Calculated properties

crystal	theory	remark	result
AgGeTe glass (atomic ratio Ag:Ge:Te = 19:30:51)	r2SCAN+rVV10	a learned potential made the glass; this method failed its lab check; its conductivities tend to be low	600 K thermal conductivity by the Allen-Feldman (AF) method 0.167 W/(m K)
GeSiAsSe glass (atomic ratio Ge:Si:As:Se = 17:15:8:60)	r2SCAN+rVV10	a learned potential made the glass; this method failed its lab check; its conductivities tend to be low	100 K thermal conductivity by the Allen-Feldman (AF) method 0.136 W/(m K); 150 K thermal conductivity by the Allen-Feldman (AF) method 0.146 W/(m K); 200 K thermal conductivity by the Allen-Feldman (AF) method 0.151 W/(m K); 250 K thermal conductivity by the Allen-Feldman (AF) method 0.154 W/(m K); 400 K thermal conductivity by the Allen-Feldman (AF) method 0.158 W/(m K); 500 K thermal conductivity by the Allen-Feldman (AF) method 0.158 W/(m K)
SbSeS glass (atomic ratio Sb:Se:S = 31:56:13)	r2SCAN+rVV10	a learned potential made the glass; this method failed its lab check; its conductivities tend to be low	600 K thermal conductivity by the Allen-Feldman (AF) method 0.172 W/(m K)
AsTe glass (atomic ratio As:Te = 19:81)	r2SCAN+rVV10	a learned potential made the glass; this method failed its lab check; its conductivities tend to be low	100 K thermal conductivity by the Allen-Feldman (AF) method 0.128 W/(m K); 150 K thermal conductivity by the Allen-Feldman (AF) method 0.132 W/(m K); 200 K thermal conductivity by the Allen-Feldman (AF) method 0.133 W/(m K); 250 K thermal conductivity by the Allen-Feldman (AF) method 0.134 W/(m K); 400 K thermal conductivity by the Allen-Feldman (AF) method 0.135 W/(m K); 500 K thermal conductivity by the Allen-Feldman (AF) method 0.135 W/(m K)
Si₂₂.₂K₁₃.₃Na₈.₉O₅₅.₆ glass	r2SCAN+rVV10	a learned potential made the glass; this method failed its lab check; its conductivities tend to be low	100 K thermal conductivity by the Allen-Feldman (AF) method 0.383 W/(m K); 150 K thermal conductivity by the Allen-Feldman (AF) method 0.482 W/(m K); 200 K thermal conductivity by the Allen-Feldman (AF) method 0.544 W/(m K); 250 K thermal conductivity by the Allen-Feldman (AF) method 0.586 W/(m K); 400 K thermal conductivity by the Allen-Feldman (AF) method 0.661 W/(m K); 500 K thermal conductivity by the Allen-Feldman (AF) method 0.689 W/(m K)
amorphous Ge29Se46S25	r2SCAN+rVV10	a learned potential made the glass; this method failed its lab check; its conductivities tend to be low	600 K thermal conductivity by the Allen-Feldman (AF) method 0.147 W/(m K)
In₂₃.₉Zn₁₆.₉Ga₂.₆O₅₆.₆ glass	r2SCAN+rVV10	a learned potential made the glass; this method failed its lab check; its conductivities tend to be low	100 K thermal conductivity by the Allen-Feldman (AF) method 0.453 W/(m K); 150 K thermal conductivity by the Allen-Feldman (AF) method 0.583 W/(m K); 200 K thermal conductivity by the Allen-Feldman (AF) method 0.671 W/(m K); 250 K thermal conductivity by the Allen-Feldman (AF) method 0.730 W/(m K); 400 K thermal conductivity by the Allen-Feldman (AF) method 0.818 W/(m K); 500 K thermal conductivity by the Allen-Feldman (AF) method 0.843 W/(m K)
Ti₁₇.₅Al₁₀.₅Hf₇O₆₄.₉ glass	r2SCAN+rVV10	a learned potential made the glass; this method failed its lab check; its conductivities tend to be low	600 K thermal conductivity by the Allen-Feldman (AF) method 1.34 W/(m K)
amorphous Si oxynitride with 14% N	r2SCAN+rVV10	a learned potential made the glass; the cells have voids; this method failed its lab check; its conductivities tend to be low	600 K thermal conductivity by the Allen-Feldman (AF) method 1.21 W/(m K)
amorphous Si60La40 oxide	r2SCAN+rVV10	a learned potential made the glass; this method failed its lab check; its conductivities tend to be low	100 K thermal conductivity by the Allen-Feldman (AF) method 0.353 W/(m K); 150 K thermal conductivity by the Allen-Feldman (AF) method 0.461 W/(m K); 200 K thermal conductivity by the Allen-Feldman (AF) method 0.535 W/(m K); 250 K thermal conductivity by the Allen-Feldman (AF) method 0.589 W/(m K); 400 K thermal conductivity by the Allen-Feldman (AF) method 0.682 W/(m K); 500 K thermal conductivity by the Allen-Feldman (AF) method 0.716 W/(m K)
SbPS glass (atomic ratio Sb:P:S = 8:13:79)	r2SCAN+rVV10	a learned potential made the glass; this method failed its lab check; its conductivities tend to be low	100 K thermal conductivity by the Allen-Feldman (AF) method 0.142 W/(m K); 150 K thermal conductivity by the Allen-Feldman (AF) method 0.154 W/(m K); 200 K thermal conductivity by the Allen-Feldman (AF) method 0.159 W/(m K); 250 K thermal conductivity by the Allen-Feldman (AF) method 0.163 W/(m K); 400 K thermal conductivity by the Allen-Feldman (AF) method 0.167 W/(m K); 500 K thermal conductivity by the Allen-Feldman (AF) method 0.168 W/(m K)
SbTeS glass (atomic ratio Sb:Te:S = 13:49:38)	r2SCAN+rVV10	a learned potential made the glass; this method failed its lab check; its conductivities tend to be low	100 K thermal conductivity by the Allen-Feldman (AF) method 0.136 W/(m K); 150 K thermal conductivity by the Allen-Feldman (AF) method 0.142 W/(m K); 200 K thermal conductivity by the Allen-Feldman (AF) method 0.145 W/(m K); 250 K thermal conductivity by the Allen-Feldman (AF) method 0.146 W/(m K); 400 K thermal conductivity by the Allen-Feldman (AF) method 0.148 W/(m K); 500 K thermal conductivity by the Allen-Feldman (AF) method 0.148 W/(m K)
amorphous Ge50Sb10Sn10Te30	r2SCAN+rVV10	a learned potential made the glass; this method failed its lab check; its conductivities tend to be low	100 K thermal conductivity by the Allen-Feldman (AF) method 0.179 W/(m K); 150 K thermal conductivity by the Allen-Feldman (AF) method 0.189 W/(m K); 200 K thermal conductivity by the Allen-Feldman (AF) method 0.194 W/(m K); 250 K thermal conductivity by the Allen-Feldman (AF) method 0.196 W/(m K); 400 K thermal conductivity by the Allen-Feldman (AF) method 0.198 W/(m K); 500 K thermal conductivity by the Allen-Feldman (AF) method 0.199 W/(m K)
amorphous Si38Hf36La26 oxide	r2SCAN+rVV10	a learned potential made the glass; this method failed its lab check; its conductivities tend to be low	100 K thermal conductivity by the Allen-Feldman (AF) method 0.333 W/(m K); 150 K thermal conductivity by the Allen-Feldman (AF) method 0.440 W/(m K); 200 K thermal conductivity by the Allen-Feldman (AF) method 0.516 W/(m K); 250 K thermal conductivity by the Allen-Feldman (AF) method 0.571 W/(m K); 400 K thermal conductivity by the Allen-Feldman (AF) method 0.664 W/(m K); 500 K thermal conductivity by the Allen-Feldman (AF) method 0.696 W/(m K)
Si–La–Zr–O–N glass (18.9 at.% Si, 14.8 at.% La, 4.2 at.% Zr, 49.7 at.% O and 12.4 at.% N)	r2SCAN+rVV10	a learned potential made the glass; this method failed its lab check; its conductivities tend to be low	100 K thermal conductivity by the Allen-Feldman (AF) method 0.349 W/(m K); 150 K thermal conductivity by the Allen-Feldman (AF) method 0.467 W/(m K); 200 K thermal conductivity by the Allen-Feldman (AF) method 0.550 W/(m K); 250 K thermal conductivity by the Allen-Feldman (AF) method 0.609 W/(m K); 400 K thermal conductivity by the Allen-Feldman (AF) method 0.710 W/(m K); 500 K thermal conductivity by the Allen-Feldman (AF) method 0.744 W/(m K)
Ta₂₂.₇Si₆.₈O₇₀.₅ glass	r2SCAN+rVV10	a learned potential made the glass; this method failed its lab check; its conductivities tend to be low	100 K thermal conductivity by the Allen-Feldman (AF) method 0.332 W/(m K); 150 K thermal conductivity by the Allen-Feldman (AF) method 0.441 W/(m K); 200 K thermal conductivity by the Allen-Feldman (AF) method 0.520 W/(m K); 250 K thermal conductivity by the Allen-Feldman (AF) method 0.579 W/(m K); 400 K thermal conductivity by the Allen-Feldman (AF) method 0.689 W/(m K); 500 K thermal conductivity by the Allen-Feldman (AF) method 0.728 W/(m K)
GaGeSe glass (atomic ratio Ga:Ge:Se = 15:30:55)	r2SCAN+rVV10	a learned potential made the glass; this method failed its lab check; its conductivities tend to be low	600 K thermal conductivity by the Allen-Feldman (AF) method 0.204 W/(m K)
amorphous Hf36Nb29Y29Si6 oxide	r2SCAN+rVV10	a learned potential made the glass; this method failed its lab check; its conductivities tend to be low	600 K thermal conductivity by the Allen-Feldman (AF) method 0.958 W/(m K)
InAgGeTe glass (atomic ratio In:Ag:Ge:Te = 12:5:17:66)	r2SCAN+rVV10	a learned potential made the glass; this method failed its lab check; its conductivities tend to be low	100 K thermal conductivity by the Allen-Feldman (AF) method 0.132 W/(m K); 150 K thermal conductivity by the Allen-Feldman (AF) method 0.137 W/(m K); 200 K thermal conductivity by the Allen-Feldman (AF) method 0.139 W/(m K); 250 K thermal conductivity by the Allen-Feldman (AF) method 0.140 W/(m K); 400 K thermal conductivity by the Allen-Feldman (AF) method 0.141 W/(m K); 500 K thermal conductivity by the Allen-Feldman (AF) method 0.141 W/(m K)
amorphous Ge31S50Se19	r2SCAN+rVV10	a learned potential made the glass; this method failed its lab check; its conductivities tend to be low	600 K thermal conductivity by the Allen-Feldman (AF) method 0.189 W/(m K)
Zr₁₈.₃Ti₈.₃Hf₆.₇O₆₆.₇ glass	r2SCAN+rVV10	a learned potential made the glass; this method failed its lab check; its conductivities tend to be low	600 K thermal conductivity by the Allen-Feldman (AF) method 1.19 W/(m K)
Si₂₀.₉Al₈.₆Mg₇.₉O₆₂.₆ glass	r2SCAN+rVV10	a learned potential made the glass; this method failed its lab check; its conductivities tend to be low	100 K thermal conductivity by the Allen-Feldman (AF) method 0.466 W/(m K); 150 K thermal conductivity by the Allen-Feldman (AF) method 0.671 W/(m K); 200 K thermal conductivity by the Allen-Feldman (AF) method 0.816 W/(m K); 250 K thermal conductivity by the Allen-Feldman (AF) method 0.920 W/(m K); 400 K thermal conductivity by the Allen-Feldman (AF) method 1.10 W/(m K); 500 K thermal conductivity by the Allen-Feldman (AF) method 1.16 W/(m K)
AsSbTe glass (atomic ratio As:Sb:Te = 6:8:86)	r2SCAN+rVV10	a learned potential made the glass; this method failed its lab check; its conductivities tend to be low	600 K thermal conductivity by the Allen-Feldman (AF) method 0.145 W/(m K)
Si–Ba–O–N glass (31.3 at.% Si, 10.4 at.% Ba, 28.5 at.% O and 29.7 at.% N)	r2SCAN+rVV10	a learned potential made the glass; this method failed its lab check; its conductivities tend to be low	100 K thermal conductivity by the Allen-Feldman (AF) method 0.308 W/(m K); 150 K thermal conductivity by the Allen-Feldman (AF) method 0.445 W/(m K); 200 K thermal conductivity by the Allen-Feldman (AF) method 0.547 W/(m K); 250 K thermal conductivity by the Allen-Feldman (AF) method 0.623 W/(m K); 400 K thermal conductivity by the Allen-Feldman (AF) method 0.758 W/(m K); 500 K thermal conductivity by the Allen-Feldman (AF) method 0.807 W/(m K)
C:H glass (74 at.% C and 26 at.% H, density 2.630 g/cm³)	r2SCAN+rVV10	a learned potential made the glass; the glass is under strong stress; this method failed its lab check; its conductivities tend to be low	600 K thermal conductivity by the Allen-Feldman (AF) method 2.68 W/(m K)
amorphous Si85Ge15 oxide	r2SCAN+rVV10	a learned potential made the glass; the cells have voids; this method failed its lab check; its conductivities tend to be low	100 K thermal conductivity by the Allen-Feldman (AF) method 0.449 W/(m K); 150 K thermal conductivity by the Allen-Feldman (AF) method 0.610 W/(m K); 200 K thermal conductivity by the Allen-Feldman (AF) method 0.717 W/(m K); 250 K thermal conductivity by the Allen-Feldman (AF) method 0.794 W/(m K); 400 K thermal conductivity by the Allen-Feldman (AF) method 0.930 W/(m K); 500 K thermal conductivity by the Allen-Feldman (AF) method 0.980 W/(m K)
Ta₂₄.₇Al₅.₄O₆₉.₉ glass	r2SCAN+rVV10	a learned potential made the glass; this method failed its lab check; its conductivities tend to be low	100 K thermal conductivity by the Allen-Feldman (AF) method 0.351 W/(m K); 150 K thermal conductivity by the Allen-Feldman (AF) method 0.474 W/(m K); 200 K thermal conductivity by the Allen-Feldman (AF) method 0.564 W/(m K); 250 K thermal conductivity by the Allen-Feldman (AF) method 0.631 W/(m K); 400 K thermal conductivity by the Allen-Feldman (AF) method 0.750 W/(m K); 500 K thermal conductivity by the Allen-Feldman (AF) method 0.791 W/(m K)
amorphous Si15Se85	r2SCAN+rVV10	a learned potential made the glass; this method failed its lab check; its conductivities tend to be low	100 K thermal conductivity by the Allen-Feldman (AF) method 0.113 W/(m K); 150 K thermal conductivity by the Allen-Feldman (AF) method 0.119 W/(m K); 200 K thermal conductivity by the Allen-Feldman (AF) method 0.122 W/(m K); 250 K thermal conductivity by the Allen-Feldman (AF) method 0.124 W/(m K); 400 K thermal conductivity by the Allen-Feldman (AF) method 0.126 W/(m K); 500 K thermal conductivity by the Allen-Feldman (AF) method 0.127 W/(m K)
Lu₁₃.₁Hf₁₂.₁Ti₁₀.₃O₆₄.₅ glass	r2SCAN+rVV10	a learned potential made the glass; this method failed its lab check; its conductivities tend to be low	100 K thermal conductivity by the Allen-Feldman (AF) method 0.372 W/(m K); 150 K thermal conductivity by the Allen-Feldman (AF) method 0.512 W/(m K); 200 K thermal conductivity by the Allen-Feldman (AF) method 0.620 W/(m K); 250 K thermal conductivity by the Allen-Feldman (AF) method 0.700 W/(m K); 400 K thermal conductivity by the Allen-Feldman (AF) method 0.832 W/(m K); 500 K thermal conductivity by the Allen-Feldman (AF) method 0.874 W/(m K)
Al₂₃.₁Ti₁₁La₃.₈O₆₂.₂ glass	r2SCAN+rVV10	a learned potential made the glass; this method failed its lab check; its conductivities tend to be low	100 K thermal conductivity by the Allen-Feldman (AF) method 0.483 W/(m K); 150 K thermal conductivity by the Allen-Feldman (AF) method 0.750 W/(m K); 200 K thermal conductivity by the Allen-Feldman (AF) method 0.954 W/(m K); 250 K thermal conductivity by the Allen-Feldman (AF) method 1.10 W/(m K); 400 K thermal conductivity by the Allen-Feldman (AF) method 1.35 W/(m K); 500 K thermal conductivity by the Allen-Feldman (AF) method 1.43 W/(m K)
AsSe glass (atomic ratio As:Se = 23:77)	r2SCAN+rVV10	a learned potential made the glass; this method failed its lab check; its conductivities tend to be low	100 K thermal conductivity by the Allen-Feldman (AF) method 0.126 W/(m K); 150 K thermal conductivity by the Allen-Feldman (AF) method 0.133 W/(m K); 200 K thermal conductivity by the Allen-Feldman (AF) method 0.136 W/(m K); 250 K thermal conductivity by the Allen-Feldman (AF) method 0.137 W/(m K); 400 K thermal conductivity by the Allen-Feldman (AF) method 0.139 W/(m K); 500 K thermal conductivity by the Allen-Feldman (AF) method 0.140 W/(m K)
amorphous Si64Ba36 oxide	r2SCAN+rVV10	a learned potential made the glass; this method failed its lab check; its conductivities tend to be low	100 K thermal conductivity by the Allen-Feldman (AF) method 0.313 W/(m K); 150 K thermal conductivity by the Allen-Feldman (AF) method 0.398 W/(m K); 200 K thermal conductivity by the Allen-Feldman (AF) method 0.457 W/(m K); 250 K thermal conductivity by the Allen-Feldman (AF) method 0.501 W/(m K); 400 K thermal conductivity by the Allen-Feldman (AF) method 0.580 W/(m K); 500 K thermal conductivity by the Allen-Feldman (AF) method 0.609 W/(m K)